## tetragonal GdCu2Ge2 in I4/mmm
PET-OMat-S (machine-learned potential) results
C44: 56.69 GPa
Hill-averaged Poisson ratio: 0.272
longitudinal sound velocity vl (polycrystalline): 4.467 km s⁻¹
transverse elastic wave velocity in the polycrystal: 2.501 km s⁻¹
Debye characteristic temperature from elastic data: 320.6 K

## tetragonal Fe3AlSi2 in P4/mmm
MACE-MPA-0 (machine-learned potential) results
C44: 155.3 GPa
Hill-averaged Poisson ratio: 0.276
longitudinal sound velocity vl (polycrystalline): 8.392 km s⁻¹
transverse elastic wave velocity in the polycrystal: 4.666 km s⁻¹
Debye characteristic temperature from elastic data: 703.8 K

## tetragonal Pd3Se in I-4
PET-OMAD-S (machine-learned potential) results
C44: 9.24 GPa
Hill-averaged Poisson ratio: 0.460
longitudinal sound velocity vl (polycrystalline): 3.963 km s⁻¹
transverse elastic wave velocity in the polycrystal: 1.082 km s⁻¹
Debye characteristic temperature from elastic data: 147.6 K

## tetragonal Li2AgAsSe4 in I-42m
PET-MAD-S 1.6 (machine-learned potential) results
C44: 14.02 GPa
max. Γ phonon freq. (computed cell): 375.9 cm⁻¹
Hill-averaged Poisson ratio: 0.339
longitudinal sound velocity vl (polycrystalline): 3.356 km s⁻¹
transverse elastic wave velocity in the polycrystal: 1.655 km s⁻¹
Debye characteristic temperature from elastic data: 191.4 K